First-principles data

At the r²SCAN level, Nb-site Er in hexagonal niobium diboride (1 of 8 replaced) shows a DOS within ~0.4 eV of E_F of 0.332 states/eV per atom, a degree of spin polarisation around E_F of -11.97 %, a total magnetic moment per cell of 2.509 Bohr magnetons and a highest spin magnetic moment among all atomic sites of 2.795 Bohr magnetons.

At the r2SCAN+SOC level, CN3Nb2Ti2 (space group P4mm, #99) shows a DOS within ~0.4 eV of E_F of 0.428 states/eV per atom.